Simulation summary

r2SCAN+D3(BJ) predicts that Cd2CuGaTe4 in I-42m has a calculated band-gap energy of 0.78 eV. rVV10 gives S5Se3Sn3Zr in P3m1 a calculated largest energy gap near the Fermi level of 0.531 eV and a calculated energy separation between the highest filled and lowest empty states of 0.531 eV. r2SCAN gives a Sb-on-Se substitution (site 4 of 6) in a sheet of Hf4S4Se6Zr (8.33% Sb doping) (remark: doubtful) an E_vac − E_F of 5.62 eV. r2SCAN gives neutral Au on the Y site in AlAu6Y in C2/m (calculated in a cell of 32 atoms) an electronic density of states near the Fermi level (within about 0.4 eV) of 0.295 states/eV per atom.